Computed values

1. Sc2SnTe in Cmcm, elements: Sc and Sn: r2SCAN+rVV10 lowest E_f(Sc_Sn + Sn_Sc) 3.98 eV